DFT results

Formula & Case & Method & Remark & log10 k at 100 °C (high-pressure limit, k in cm³ molecule⁻¹ s⁻¹) & log10 k at 200 °C (high-pressure limit, k in cm³ molecule⁻¹ s⁻¹) & log10 k at 300 °C (high-pressure limit, k in cm³ molecule⁻¹ s⁻¹) & log10 k at 400 °C (high-pressure limit, k in cm³ molecule⁻¹ s⁻¹) \\
\hline
gas-phase addition reaction of WOCl₄ with N₂H₄ giving W(NH₂NH)(OH)Cl₄ & - & transition-state theory with Eckart tunneling on PW6B95-D3(BJ)//ωB97X-D3(BJ) & not checked against measurements; may be far slower at low pressure & -20.2 & -19.3 & -18.6 & -18.0 \\
the gas-phase reaction Hf(CH3O)(MeCp)2(CH3) + SiH3OH → Hf(OSiH3)(MeCp)2(CH3) + CH3OH & second reactant: a molecular model of a lone silanol, in its smallest model; surface modeled: silica & transition-state theory with Eckart tunneling on r2SCAN-D4//ωB97X-D3(BJ) & not checked against measurements; overstated, as the saddle lies below the reactants & -14.9 & -15.1 & -15.3 & -15.4 \\
the gas-phase ligand exchange SiHCl3 + SiH3N(CH3)2 → SiCl3N(CH3)2 + SiH4 & - & transition-state theory with Eckart tunneling on PW6B95-D3(BJ)//ωB97X-D3(BJ) & not checked against measurements; part of the path wasn't followed, so the barrier may be higher & -26.8 & -24.5 & -23.0 & -21.9 \\
the gas-phase protolysis TaCl5 + CH3OH → Ta(CH3O)Cl4 + HCl & - & transition-state theory with Eckart tunneling on r2SCAN-D4//ωB97X-D3(BJ) & the same calculation in ωB97M-V missed its lab check on rates; overstated, as the saddle lies below the reactants & -11.6 & -12.0 & -12.3 & -12.4 \\